Simulation summary

Task: estimate the LDA result for a sheet of Bi2Sb2Se5S.
Answer: VBM depth below vacuum 5.89 eV

Task: estimate the PBEsol result for GeSi2C2Sn (11-20) (space group P3m1, no. 156) (d_slab = 7.0 Å) (remark: doubtful: the gap is so narrow that the bands may be crossed or inverted).
Answer: calculated lowest direct bandgap 0.199 eV